DFT results

Compound  Space group  Case  Functional  Remark  Result
Al3Ru2  No. 139  one Ar atom captured by the Al monovacancy, lowest-energy Al site, Ar coordinated by 5 Ru and 9 Al  r²SCAN  not checked against measurements; the small cell strains the interstitial, raising its energy  binding energy of interstitial argon to the vacancy excluding ZPE (positive for attraction) 5.42 eV; interstitial Ar–vacancy binding energy including zero-point energy (positive = attractive) 5.43 eV
WC  P-6m2  Ar trapped at a vacancy of C, Ar next to 6 W and 8 C  RPBE on rescaled r2SCAN geometries  not checked against measurements; the small cell strains the interstitial, raising its energy  binding energy of interstitial argon to the vacancy excluding ZPE (positive for attraction) 7.26 eV; vacancy trap binding energy for the argon interstitial (attraction positive, r2SCAN ZPVE included) 7.26 eV